Calculated properties

RbCu₂TaS₄ (rubidium copper tantalum sulfide) in Ama2, no. 40; r2SCAN; theoretical minimum direct band gap 2.32 eV; theoretical band gap with SOC 2.26 eV
Mo₅O₁₂F₃ in P1, no. 1; r²SCAN+U; electron band mass 0.57 m_e
Li₃Sr₂TaN₄ (lithium strontium tantalum nitride) in Pnnm, no. 58; r2SCAN; splitting of the top two valence bands 0.00 eV
CoS (cobalt monosulfide) in P6₃/m, no. 176; r2SCAN; nearest-neighbour bond length d(Co–S) 2.18 Å
Ca2RhPt3 in R-3m; r2SCAN; elastic stiffness constant C11 253 GPa; elastic stiffness constant C12 102 GPa; elastic stiffness constant C13 90.8 GPa; elastic stiffness constant C33 255 GPa; elastic stiffness constant C44 62.7 GPa; elastic stiffness constant C14 14.3 GPa
La-Ru-Al compound La₄RuAl in C2/c, no. 15; r2SCAN; absolute value of the nuclear quadrupole coupling constant of aluminum 5.44 MHz; frequency of the uppermost Al NQR line 1.52 MHz
Fe-Ga-Al compound Fe₆GaAl in P4/mmm, no. 123; r2SCAN; density of electronic states at ε_F 0.40 per eV per atom
La8RuAu2C in P-1; r2SCAN; saturation magnetic polarisation J_s 0.043 T; spin polarization at the Fermi level 5 %
HfTaCu₂Si₄ (hafnium tantalum copper silicide) in P4mm, no. 99; r2SCAN; plasma frequency ω_p 3.26 eV; RMS Fermi velocity 6.09 ×10⁵ m/s; λ × ρ_0 29.5 ×10⁻¹⁶ Ω m²; lowest Drude plasma frequency 1.59 eV; largest principal value of ω_p 3.83 eV; product of resistivity and electron mean free path along the most favourable axis 21.7 ×10⁻¹⁶ Ω m²
Rh-Al compound Rh₄Al in I4/m, no. 87; r2SCAN; 4d-projected local density of states at the Fermi level per eV per rhodium atom 1.26; 3p-projected local density of states at the Fermi level per eV per aluminum atom 0.13
Y-Mg-Cu compound Y₃Mg₄Cu₂ in C2/m, no. 12; r2SCAN; Cu-site V_zz 2.55 ×10²¹ V/m²; EFG asymmetry (Cu) 0.94; absolute value of the nuclear quadrupole coupling constant of copper 13.6 MHz; frequency of the uppermost Cu NQR line 7.71 MHz
Y-Cu-Zn-Al compound Y₂CuZn₄Al₃ in P4̄m2, no. 115; r2SCAN; shear modulus G 43.1 GPa; Young's modulus of elasticity 111 GPa; Poisson's ratio 0.29; theoretical density 5.41 g/cc; bulk modulus B 86.7 GPa; A_U 0.29